First-principles data

1. Li3In in No. 225, with the lattice vectors of Li3Hg: GGA-PBEsol lowest optical phonon at the zone centre (negative if imaginary) 222.0 cm⁻¹
2. SnAlAsSe in No. 123: PET-OMat-S (machine-learned potential) lowest optical phonon at the zone centre (negative if imaginary) -48.68 cm⁻¹
3. InBNSb in No. 156, +2.4% (0001) biaxial strain: vdW-DF-C09 lowest optical phonon at the zone centre (negative if imaginary) 58.79 cm⁻¹
4. KSr2AsBr2 in No. 187: PBE+D3(BJ) lowest optical phonon at the zone centre (negative if imaginary) 48.66 cm⁻¹
5. HfPtSi in No. 216: optB88-vdW lowest optical phonon at the zone centre (negative if imaginary) 176.5 cm⁻¹
6. Co2PBr in No. 187, -1.5% (0001) biaxial strain: GGA-PBEsol lowest optical phonon at the zone centre (negative if imaginary) 53.32 cm⁻¹
7. ScInN2 in R-3m: GGA-PBE lowest optical phonon at the zone centre (negative if imaginary) 124.3 cm⁻¹, mean electronic relative permittivity 9.251
8. Li3Ag2F5 in Immm: PET-MAD-S 1.6 (machine-learned potential) lowest optical phonon at the zone centre (negative if imaginary) -103.7 cm⁻¹
9. HfZrN2 in No. 129: GGA-PBEsol lowest optical phonon at the zone centre (negative if imaginary) 116.0 cm⁻¹
10. In3GaN4 in No. 6, shear strain of +1.2% between the [010] and [100] directions: GGA-PBEsol lowest optical phonon at the zone centre (negative if imaginary) 84.17 cm⁻¹
11. CoPd2Ni in No. 156: EAM (force field) lowest optical phonon at the zone centre (negative if imaginary) 66.90 cm⁻¹
12. K2VCS in No. 187: SevenNet-0 (machine-learned potential) lowest optical phonon at the zone centre (negative if imaginary) -54.83 cm⁻¹